Simulation summary

r2SCAN gives InGaAl2BSb5 (Cm) a D_calc of 5.107 g/cm3, a mean nearest-neighbour distance of 2.539 Å, an a of 22.39 Å, a lattice constant b of 4.266 Å, a c-axis lattice parameter of 6.065 Å and a β (conventional cell) of 105.5 °.